Crystal  Space group  System  Theory  Remark  Result
rhombohedral Mg5 S1 Se1 Te3  R3m  uniaxial strain ∥ [0001]: +1.6%  DFT-LDA  -  strain-induced change in total energy 1.445 meV per atom; uniaxial stress (tension positive) 1.023 GPa
rhombohedral Pb3 S2 Se3 Sn2  R3m  -1.5% (11-20) biaxial strain  r2SCAN meta-GGA  -  strain-induced change in total energy 2.333 meV per atom; average in-plane stress (σxx + σyy)/2 (tensile > 0) -1.149 GPa
1T-VSe2  P-3m1  under +3% shear between [1-100] and [11-20]  DFT-LDA  doubtful  strain-induced change in total energy 3.336 meV per atom; shear stress 1.917 GPa
tetragonal Mg2 S1 Se1  I-42d  -3% (001) biaxial strain  PET-OMAD-S+D3(BJ) (machine-learned potential)  -  strain-induced change in total energy 5.599 meV per atom; average in-plane stress (σxx + σyy)/2 (tensile > 0) -1.398 GPa
orthorhombic O5 Ta2  Cmmm  -1% (001) biaxial strain  r2SCAN meta-GGA  -  strain-induced change in total energy 5.412 meV per atom; average in-plane stress (σxx + σyy)/2 (tensile > 0) -6.448 GPa
Te1 Zn1  -  under +4.5% shear between [001] and [110]  r2SCAN meta-GGA  -  strain-induced change in total energy 6.082 meV per atom; shear stress 1.516 GPa
monoclinic Pb5 S2 Sn1 Te4  Pm  (100) in-plane biaxial strain of -3.6%, no out-of-plane cell relaxation  r2SCAN meta-GGA  -  strain-induced change in total energy 23.68 meV per atom; average in-plane stress (σxx + σyy)/2 (tensile > 0) -3.821 GPa
ZrMo2O8  Pmn21  +2% uniaxial strain along [001]  GGA-PBEsol  -  strain-induced change in total energy 1.896 meV per atom; uniaxial stress (tension positive) 1.644 GPa